{"compound": "Zn3MoN4", "space_group": "Pmn21", "method": "PBEsol", "static dielectric constant": 14.7}
{"compound": "VNIF3", "space_group": "P-1", "method": "r2SCAN+D3(BJ)", "static dielectric constant": 5.1}
{"compound": "Ag₃LiI₄", "space_group": "I4̄2m", "system": "+2% biaxial strain in the (001) plane", "method": "PBEsol", "static dielectric constant": 6.4}
{"compound": "TcCsRb₂O₄", "space_group": "I4̄", "method": "r2SCAN+D3(BJ)", "static dielectric constant": 8.7}
{"compound": "K₂RbFrOI₂", "space_group": "I4mm", "method": "r2SCAN", "static dielectric constant": 6.5}
{"compound": "ZnHOF", "space_group": "R3m", "system": "started as R3m", "method": "PBEsol", "static dielectric constant": 7.8}
{"compound": "AlGaCdSTeSe₂", "space_group": "P1", "method": "r2SCAN", "static dielectric constant": 9.3}
{"compound": "CdZnMg₄O₆", "space_group": "C2/m", "method": "PBEsol", "static dielectric constant": 16.6}